First-principles data

ScIn2AlN4 [R-3m, no. 166], pressurized to 4 GPa | PBEsol | lowest zone-centre optic mode frequency (negative when imaginary) 97.49 cm-1 | isotropic average of the lattice thermal conductivity tensor at room temperature 8.722 W/mK | κL (⊥ c, 300 K) 9.524 W/mK | lattice thermal conductivity κL along c at room temperature 7.118 W/mK | orientation-averaged phonon thermal conductivity at room temperature for isotopically pure material 8.729 W/mK
AgSnGaF6 [P312, no. 149] | DD-r²SCANH | theoretical Eg 5.87 eV
Ba2AlSbO6 [Fm-3m, no. 225] | PET-OMAD-S (machine-learned potential) (remark: without LO-TO splitting) | highest Γ-point phonon frequency 701 cm-1
AgGaSeTe [I2_12_12_1, no. 24], keeping the AgAlSeTe lattice | r2SCAN | mean nearest-neighbor separation 2.547 Å | average of the 4 shortest interatomic distances from the Ga site 2.528 Å
PbSi3CGe3 [Pmm2, no. 25], +1.2% biaxial strain parallel to (100) | PBEsol | lowest zone-centre optic mode frequency (negative when imaginary) 76.67 cm-1
L11-ordered AuCu | AM05 | in-plane ρ0 × λ (⊥ c) 7.538 10⁻¹⁶ Ω m² | c-axis resistivity–mean free path product 8.173 10⁻¹⁶ Ω m²
ScGaAlN3 [P3m1, no. 156], -0.75% biaxial strain parallel to (0001) | HSE06 | theoretical Eg 2.51 eV
GdSc4 [I4/mmm] | PET-OMat-S (machine-learned potential) | atomic volume 26.1 Å^3/atom
IrRhZnAl [F-43m, no. 216], -0.8% biaxial strain parallel to (110) | PBEsol | near-Fermi-level density of states (DOS, window half-width ≈ 0.2 eV) 0.250 states/eV per atom | average Fermi velocity 9.094 10⁵ m/s | strain energy per atom 2.307 meV atom⁻¹ | mean in-plane stress (negative in compression) -3.569 GPa
tetragonal AgGaS2, +3% biaxial strain parallel to (110) | PET-OMat-S (machine-learned potential) | strain energy per atom 12.36 meV atom⁻¹ | mean in-plane stress (negative in compression) 2.897 GPa
In2NP [P3m1], +1.5% biaxial strain in the (0001) plane, other dimensions held | r2SCAN | strain energy per atom 5.481 meV atom⁻¹ | mean in-plane stress (negative in compression) 2.760 GPa
SrPdH4 [Immm, no. 71], +1.5% [001]/[100] shear strain | PBEsol (remark: without LO-TO splitting) | highest Γ-point phonon frequency 1922 cm-1
LiBa2SbO [P4/mmm, no. 123] | PBEsol | atomic volume 26.3 Å^3/atom
Pb3ZnSn2Te6 [Amm2, no. 38], keeping the Pb3CdSn2Te6 lattice | rev-vdW-DF2 | near-Fermi-level density of states (DOS, window half-width ≈ 0.4 eV) 0.184 states/eV per atom
TiCu3 [Pm-3m, no. 221] | MACE-MPA-0 (machine-learned potential) (remark: without LO-TO splitting) | highest Γ-point phonon frequency 214 cm-1
scheelite-type ZrSiO4, +2.4% (001) biaxial strain, out-of-plane dimension fixed | HSE06 | lowest zone-centre optic mode frequency (negative when imaginary) 184.4 cm-1
Ta4WC2N3 [P3m1] | SevenNet-0 (machine-learned potential) | ΔHf -0.53 eV per atom
TiAuAl [F-43m] | r2SCAN | density ρ 8.080 g/cm³ | mean nearest-neighbor separation 2.628 Å | a 6.068 Å | average of the 4 shortest interatomic distances from the Ti site 2.628 Å
Nb2V3Al [R-3m, no. 166], +2.4% (11-20) biaxial strain, out-of-plane dimension fixed | r²SCAN+SOC | near-Fermi-level density of states (DOS, window half-width ≈ 0.2 eV) 1.061 states/eV per atom | strain energy per atom 20.67 meV atom⁻¹ | mean in-plane stress (negative in compression) 8.601 GPa
PtAgIn6 [P-6m2, no. 187] | HSE06 | near-Fermi-level density of states (DOS, window half-width ≈ 0.2 eV) 0.385 states/eV per atom
Cu2Sb-type MnAlGe [P4/nmm], +2% biaxial strain in the (110) plane, other dimensions held | MACE-MPA-0 (machine-learned potential) | strain energy per atom 9.790 meV atom⁻¹ | mean in-plane stress (negative in compression) 4.929 GPa
HfTiNbSe6 [R3] | rVV10 | theoretical Eg 0.00 eV
AgAlS2 [R-3m, no. 166] | DD-r²SCANH | theoretical direct gap Eg,dir 3.488 eV; vs measured: AgAlS2 (chalcopyrite, I-42d): band gap = 3.13 eV
Li5CdCu4 [Cmmm] | PBEsol | ΔHf -0.04 eV per atom